## RuIr in P-6m2, hexagonal
DFT (LDA) results
density of states within about 0.2 eV of the Fermi level: 0.870 states/eV per atom
mean Fermi velocity: 5.598 10⁵ m/s

## Li5Al4 in P-3m1, (10-10) surface, 11.5 Å film
DFT-PBE results
density of states within about 0.2 eV of the Fermi level: 0.287 states/eV per atom

## RuCoAl$_2$ in P2$_1$, monoclinic
RPBE results
density of states within about 0.2 eV of the Fermi level: 0.751 states/eV per atom

## molybdenum monocarbide (MoC), thin film exposing the (11-20) face, thickness of about 7 Å, with substitution of the outermost C by Ge
DFT-PBE results
density of states within about 0.2 eV of the Fermi level: 0.636 states/eV per atom